Calculated properties

We ran DFT (r2SCAN) on alpha-LiNH₂ (space group I-4) and found that its Kurtz–Perry effective second-harmonic generation coefficient dKP is 0.32 pm/V, its max. d_SHG (all polarizations parallel) is 0.44 pm/V and its Miller's ratio is 0.079 pm/V. When KMgIrCl6 (space group P-31c) (at 300 K) is calculated with r²SCAN+rVV10, the frequency below which phonons contribute 50% of κL in 100 nm grains is 39 1/cm and the frequency below which phonons contribute 90% of κL in 100 nm grains is 108 1/cm.